{"compound": "4-layer stack of BN in Ab Ca Ac Ca stacking", "system": "atomic planes listed from the bottom, A/B/C for anions and a/b/c for cations", "method": "HSE06 on r²SCAN+rVV10 geometries", "remark": "not checked against measurements", "VBM relative to the vacuum level above (at 0.93 of the way from Γ to K) [eV]": -6.622, "VBM weight on layer 1 from the bottom [%]": 2, "VBM weight on layer 2 from the bottom [%]": 23, "VBM weight on layer 3 from the bottom [%]": 43, "VBM weight on layer 4 from the bottom [%]": 32, "conduction band minimum at M relative to the top vacuum level [eV]": -0.989}